HSE06 predicts that the point defect Fe_{Al} in alpha-Al2O3 (charge +2, spin 3/2, about C3 symmetry, nucleus: Al with 6 O at 1.82 to 2.03 Å, 2.68 Å from the atom with the most spin) (remark: the isotropic part lacks core polarization) has a principal ²⁷Al hyperfine value (smallest in size) of 0.65 MHz, a principal ²⁷Al hyperfine value (middle in size) of 0.65 MHz and a principal ²⁷Al hyperfine value (largest in size) of 3.96 MHz.
HSE06 predicts that the point defect C_{N} in AlN (charge +1, spin 1, about C1 symmetry, nucleus: Al with 3 N at 1.86 to 1.89 Å and 1 C at 1.97 Å, 1.97 Å from the atom with the most spin) (remark: the isotropic part lacks core polarization) has a principal ²⁷Al hyperfine value (smallest in size) of -19.7 MHz, a principal ²⁷Al hyperfine value (middle in size) of -22.9 MHz and a principal ²⁷Al hyperfine value (largest in size) of -23.3 MHz.